Calculated properties

According to rev-vdW-DF2, an adlayer of atomic Cl on Si-terminated IrSi(011) (axes b < a < c) (1.57 nm² cell) has a work function (10.2 per nm²) of 6.00 eV and a mean Bader charge per adsorbate (10.2 per nm²) of -0.51 e.
At the ωB97M-V//ωB97X-D3(BJ) level, gaseous SnF2 (name: tin difluoride) shows a Sn 5s share of the orbital emptied by vertical ionization of 45 %, a F 2p share of the orbital emptied by vertical ionization of 38 %, a Sn 5p share of the orbital emptied by vertical ionization of 14 % and a root-mean-square radius of the orbital emptied by vertical ionization of 1.7 Å.